DFT results

Hf(OEt)4 adsorbed on Ru(0001), with a full layer of H in fcc hollows, adsorbed as the whole molecule, 0.63 per square nanometre | r2SCAN+rVV10 (remark: at best metastable, as a reacted form is lower in r2SCAN+rVV10) | net Bader charge on the adsorbate: -0.01 e | work function change on adsorption: -0.66 eV
SiH3 adsorbed on bare CoSi2(111), ending in a Si-Co-Si trilayer, coverage 0.91 per nm², intact | r2SCAN+rVV10 | net Bader charge on the adsorbate: -0.15 e | work function change on adsorption: -0.35 eV | magnitude of the adsorbate's Hirshfeld spin moment: 0.00 μB
RuF4 adsorbate on Al-terminated RuAl(100) bearing 7.4 C atoms nm⁻², simulation cell of 1.07 nm² in the surface plane | rev-vdW-DF2 (remark: the surface itself rearranges; the layer rearranges into a lower form than its reference; the layer has a lower arrangement that the search missed; the search may have missed a lower arrangement of the layer) | net Bader charge on the adsorbate: -2.10 e | work function change on adsorption: -0.04 eV | highest harmonic wavenumber of the adsorbate: 460 cm-1
SiCH3 adsorbed on Si-terminated hexagonal MoSi2(10-11) | rev-vdW-DF2 | net Bader charge on the adsorbate: 0.09 e | work function change on adsorption (one adsorbate per 1.07 nm²): -0.40 eV | highest harmonic wavenumber of the adsorbate: 3029 cm-1
B<sub>2</sub>H<sub>6</sub> on an a-SiO<sub>2</sub> surface with an OH density of 4.1 nm⁻², adsorbed as the whole molecule, 0.69 per square nanometre | r2SCAN+rVV10 (remark: one small patch, and a learned potential made the glass; the surface is metastable, as it has a lower form) | net Bader charge on the adsorbate: 0.02 e | vacuum level shift on adsorption: -0.07 eV
N,N'-diisopropylformamidine adsorbed on bare Cu(111), adsorbed as the whole molecule, 0.67 per square nanometre | r2SCAN+rVV10 | net Bader charge on the adsorbate: 0.04 e | work function change on adsorption: -1.15 eV
CH<sub>3</sub>N(C)CHCN(CH)CH<sub>3</sub> on the (0001) surface of cobalt | rev-vdW-DF2 | net Bader charge on the adsorbate: -0.88 e | work function change on adsorption (one adsorbate per 0.85 nm²): -1.83 eV | highest harmonic wavenumber of the adsorbate: 3084 cm-1
CH<sub>2</sub>CH(CH)O on the (111) surface of molybdenum | rev-vdW-DF2 | net Bader charge on the adsorbate: -1.83 e | work function change on adsorption (one adsorbate per 1.2 nm²): -0.26 eV | highest harmonic wavenumber of the adsorbate: 2894 cm-1